1. tetragonal Ti4ScN5 in #87: r2SCAN magnetization M 0.00 μ_B/atom
2. monoclinic PdNi5S4 in #5, spin-orbit: if heavy: r2SCAN phonon-limited resistivity at 300 K along the most conductive direction (r2SCAN, with any spin-orbit correction) 34.19 μΩ cm, ratio of worst-direction to best-direction resistivity in r2SCAN, after any SOC correction 1.35, phonon-limited electrical resistivity at 77 K from the Ziman formula 4.43 μΩ cm, r2SCAN phonon-limited temperature coefficient of resistivity α at 300 K with any correction for spin-orbit coupling 0.390 % per K, Drude momentum relaxation time of electrons at 300 K in r2SCAN, with any spin-orbit coupling correction included 27.7 fs, bare plasma frequency from the r2SCAN functional, after any correction for spin-orbit effects 2.14 eV
3. MgCd2Sb2 in P-3m1: r2SCAN+rVV10 bulk modulus B0 50 GPa
4. MgBeSi2C3 in P63/mmc, (0001) surface: r2SCAN (remark: may be polar) surface energy γ 2.83 J/m2